Calculations on Cs2Pb2O3 (#199) with r²SCAN+rVV10 yield a ρ_calc of 6.63 g cm⁻³, an E_hull (compound itself excluded from the hull) of -48 meV per atom and a cohesive energy of 3.76 eV/atom. Calculations on MoB4 (#166) with r²SCAN+rVV10 yield a ρ_calc of 5.62 g cm⁻³, an E_hull (compound itself excluded from the hull) of 47 meV per atom, a cohesive energy of 6.47 eV/atom and a total DOS at the Fermi energy of 0.16 per eV per atom. As measured, MoB4 (hexagonal) has a density of 6.18 g/cm³ (theoretical density).